We ran HSE06 on r2SCAN geometries on an O atom (bonded to 1 In, 2 Ga and 1 Zn at 1.91 to 2.34 Å) in amorphous InGaZnO4 (cooled at 270 K/ps) (defect-free, quenched sample 4) (remark: such values missed their lab check; a learned potential made the glass) and found that its ¹⁷O quadrupole coupling C_Q (eQV_zz/h) is 2.46 MHz.